Computed values

crystal	case	theory	surface energy γ [J/m2]
(11-20)-oriented corundum-type Ga2O3 surface	7.5 Å slab	HSE06	1.5